Simulation summary

r2SCAN meta-GGA gives Mg5Y [C2/m, no. 12] a formation energy from the elements of -0.02 eV per atom.
DFT (PBEsol) gives RbAg2TlSe2 [C2/m, no. 12] a formation energy from the elements of -0.43 eV per atom.
HSE06 hybrid DFT predicts that Cs2SnF4I2 [I4/mmm, no. 139] has a formation energy from the elements of -2.21 eV per atom.
DFT-LDA gives OsS2Br12 [C2/m, no. 12] (remark: doubtful: it includes the strain energy of another functional's geometry) a formation energy from the elements of -0.39 eV per atom.
r2SCAN+D3(BJ) gives Ba2SrI6 [P-62m] a formation energy from the elements of -2.31 eV per atom.
RPA@r2SCAN gives Y2ZrO3 [P-3m1, no. 164] a formation energy from the elements of -2.81 eV per atom.
DFT (PBEsol) predicts that Al4InGaN2 [P-6m2, no. 187] has a formation energy from the elements of -0.40 eV per atom.
DFT (PBEsol) predicts that Ge2Si7C [Imm2, no. 44] has a formation energy from the elements of 0.21 eV per atom.
HSE06 hybrid DFT predicts that Sc2GaAlN4 [P4mm, no. 99] has a formation energy from the elements of -1.36 eV per atom.
DFT (PBEsol) gives Zr3Pd2Ni2Bi2P2 [Pm, no. 6] a formation energy from the elements of -0.74 eV per atom.
DFT (PBEsol) gives Ag2In3Bi [Fmm2, no. 42] a formation energy from the elements of -0.02 eV per atom.
MACE-MPA-0 (machine-learned potential) predicts that La6Sb3PSe2 [C2/m, no. 12] has a formation energy from the elements of -1.59 eV per atom.
r2SCAN+rVV10 gives Ba2TiNbO6 [P4/mmm] (remark: doubtful: it includes the strain energy of another functional's geometry) a formation energy from the elements of -3.34 eV per atom.
HSE06 hybrid DFT gives CrNi2 [Pnma, no. 62] a formation energy from the elements of 0.59 eV per atom.
r2SCAN meta-GGA gives GaSbSe3 [Cc] (remark: doubtful: it includes the strain energy of another functional's geometry) a formation energy from the elements of -0.42 eV per atom.
SCAN predicts that TiTaRu3Al3 [Pmm2, no. 25] (remark: doubtful: it includes the strain energy of another functional's geometry) has a formation energy from the elements of -0.51 eV per atom.
r2SCAN meta-GGA gives Ga5P2As3 [I-4m2, no. 119] a formation energy from the elements of -0.47 eV per atom.
r2SCAN meta-GGA gives LiCa2AgP2 [P-6m2, no. 187] a formation energy from the elements of -1.00 eV per atom.
DFT-LDA predicts that V2Ir3Zn [P4/mmm, no. 123] (remark: doubtful: it includes the strain energy of another functional's geometry) has a formation energy from the elements of -0.42 eV per atom.
PET-OMat-S (machine-learned potential) predicts that Hg3CdSe2Te2 [R3m] has a formation energy from the elements of -0.26 eV per atom.
r2SCAN+SOC gives Ba2ZnSn [Imm2, no. 44] (remark: doubtful: it includes the strain energy of another functional's geometry) a formation energy from the elements of -0.47 eV per atom.
r2SCAN meta-GGA gives Ba2V2O5 [P4/mmm, no. 123] a formation energy from the elements of -2.70 eV per atom.
LAK gives BaSrAgBi [F-43m, no. 216] a formation energy from the elements of -0.67 eV per atom.
MS0 gives Ru2HfGe2 [I4/mmm, no. 139] a formation energy from the elements of -0.47 eV per atom.